Sr2NdCu2GaO7 (Ima2)
functional: r2SCAN+U
electrons per atom (filled shells, Nd 5d): 1.3
band centre from the valence band top (filled shells, Nd 5d): -3.15 eV
electrons per atom (filled shells, Cu 3d): 9.2
band centre from the valence band top (filled shells, Cu 3d): -3.70 eV
electrons per atom (filled shells, Ga 4s): 0.5
band centre from the valence band top (filled shells, Ga 4s): -5.55 eV

HfPt2Al3 (Pmc2_1)
functional: r2SCAN
states at Fermi level with spin-orbit coupling: 0.41 per eV per atom
cohesive energy with spin-orbit coupling: 5.47 eV/atom

La3MnIn3Ge2 (P-62m)
functional: r2SCAN
quadrupole coupling size (Mn): 20.7 MHz
highest NQR line (Mn): 6.21 MHz
field gradient Vzz (In): -11.1 ×10²¹ V/m²
field gradient's asymmetry (In): 0.07
quadrupole coupling size (In): 207 MHz
highest NQR line (In): 34.5 MHz

USn2S4 (Pbam)
functional: r2SCAN+rVV10
formation energy: -1.0 eV/atom

TiNbRhIr (I-4m2)
functional: r2SCAN
mean Bader charge (Ti): 1.44 e
mean Bader charge (Nb): 1.20 e
mean Bader charge (Rh): -1.01 e
mean Bader charge (Ir): -1.63 e

La5Mg4Ag (P4/mmm)
functional: r2SCAN
formation energy: -0.2 eV/atom

Pr3MoO7 (P2_12_12_1)
functional: r2SCAN+U shifted to the HSE06 gap
remark: 4f levels left out
theoretical onset above band gap: 0.17 eV
onset of direct absorption at 10 per μm: 3.47 eV
direct absorption at 589 nm: 0.00 per μm
efficiency of an ideal solar cell 0.5 μm thick by direct absorption: 9.8 %

Rb2NaPuCl6 (P2_1/c)
functional: r2SCAN+rVV10
magnetic moment: 0.5 μB/atom